With HSEsol, we obtain for ordered Rb0.25K0.75Cl2 (P1) a calculated bandgap energy of 3.75 eV.
Calculations on GaIn2N3 (P-3m1) with DFT-HSE06 yield a calculated bandgap energy of 1.47 eV.
Calculations on Ni2PtTe3SeS2 (P1) with PBEsol+DMFT yield a calculated bandgap energy of 0.00 eV.
Calculations on InAuCo (Imma) with vdW-DF-cx yield a calculated bandgap energy of 0.00 eV.
With r2SCANh, we obtain for Cd2Ag3CuI8 (C2) a calculated bandgap energy of 2.63 eV.
Calculations on the (110) surface of PuTe (Fm-3m) (6.5 Å thick film) with HSEsol yield a calculated bandgap energy of 0.00 eV.
With HSE03, we obtain for the (11-20) surface of Al6Cu2CoRh (P3m1) (4.1 Å thick film) a calculated bandgap energy of 0.00 eV.
With GW (G0W0 from PBE), we obtain for the (010) surface of InSnAuSe3 (Cmcm) (13.9 Å thick film) a calculated bandgap energy of 1.56 eV.
With HSEsol, we obtain for the (010) surface of WZrMn2O8 (Cmmm) (10.5 Å thick film) (remark: not the ground state) a calculated bandgap energy of 2.36 eV.
Calculations on the (010) surface of TaFeGe (Pnma) (5.7 Å film) with TM yield a calculated bandgap energy of 0.00 eV.
With HSE06+D3(BJ), we obtain for Ga3In3STe5 (Cm) a calculated bandgap energy of 1.30 eV.
With v2-sregTM, we obtain for the (10-10) surface of AlNiHf (P-62m) (5.9 Å thick film) a calculated bandgap energy of 0.00 eV.
With HISS, we obtain for HgMnRb2Cl6 (Fm-3m) (remark: not the ground state) a calculated bandgap energy of 2.15 eV.
With DFT-HSE06, we obtain for the (010) surface of CuSc2Se (Cmcm) (10.5 Å thick film) a calculated bandgap energy of 0.00 eV.
With OFR2, we obtain for ordered BeHg4Se3Te1.5S0.5 (C2) a calculated bandgap energy of 0.00 eV.
With DFT-r2SCAN, we obtain for the (100) surface of Ni2Co5Fe (I4/mmm) (6.9 Å thick film) a calculated bandgap energy of 0.00 eV.